Crystal  System  Theory  q_Bader of the reacting Ga atom at the TS [e]  q_Bader of the reacting N atom at the TS [e]  q_Bader of the reacting C atom at the TS [e]  q_Bader of the reacting H atom at the TS [e]
otherwise adsorbate-free GaN(10-10) surface  reaction CH3* → CH2* + H* (decomposition of an adsorbed fragment; the group's H moves to a surface N atom that is three or more bonds from its site, and its C atom bonds to a surface Ga atom that is two bonds from its site) at two bonded surface atoms (Ga-CH3 and N-H), 1.32 nm² cell  r²SCAN+rVV10  1.63  -1.60  -0.78  0.33